Crystal  Space group  System  Functional  Remark  Result
Zr2SiGe3  Cm  -  DFT-PBEsol  -  ρ 6.813 g/cm³; average nearest-neighbour interatomic distance 2.636 angstrom; length of lattice vector a 7.536 angstrom; b-axis length 7.463 angstrom; cell length c 7.662 angstrom; conventional unit-cell parameter β 104.2 deg
ZrTi2  P6/mmm  neutral Ti-on-Zr antisite, 36-atom cell  DFT-PBE  -  mean density of states in a window of roughly ±0.4 eV centred on E_F 1.156 states/eV per atom
Al4CuRu  P4/mmm, #123  zinc-for-aluminum substitution (ZnAl), 3.12% Zn-doped  DFT-r2SCAN  -  mean density of states in a window of roughly ±0.4 eV centred on E_F 0.341 states/eV per atom
Zn2CdMgO4  Amm2, #38  -  vdW-DF-cx  -  electron effective mass 0.19 m_e
TaHfS2Te2  P2/m, #10  -  PBE+D3(BJ)  -  length of lattice vector a 6.194 angstrom; b-axis length 3.541 angstrom; cell length c 6.420 angstrom; ρ 8.037 g/cm³; average nearest-neighbour interatomic distance 2.598 angstrom; conventional unit-cell parameter β 95.12 deg
(0001) HfCu2P2 surface  P-3m1, #164  film thickness 18.2 Å  DFT-PBEsol  -  average nearest-neighbour interatomic distance 2.324 angstrom; vertical distance between the film's topmost and bottommost nuclei 15.80 angstrom; shortest interatomic contact 2.183 angstrom
(11-20) Cr3Te2Se surface  P-6m2, #187  film thickness 7.6 Å  DFT-PBEsol  -  surface energy per unit area 0.45 J m⁻²
Ni2HfSi2  I4/mmm, #139  neutral antisite hafnium on the nickel sublattice (HfNi), 25-atom supercell  DFT-PBE  -  mean density of states in a window of roughly ±0.4 eV centred on E_F 0.445 states/eV per atom
Ga3In3AsSb5  Cm, #8  -  LAK  doubtful: it includes the strain energy of another functional's geometry  formation enthalpy -0.29 eV atom⁻¹
(100) WGeSi surface  Cmcm, #63  film thickness 9.2 Å  DFT-PBEsol  -  surface energy per unit area 2.18 J m⁻²
stishovite (SiO2)  P4_2/mnm, #136  fluorine-for-oxygen substitution (FO), 1/16 substitution  DFT (LDA)  doubtful: it includes the strain energy of another functional's geometry  energy of substitution 4.91 eV
CoFeB  Ima2, #46  -  PET-OMat-S (machine-learned potential)  -  bulk modulus 243 GPa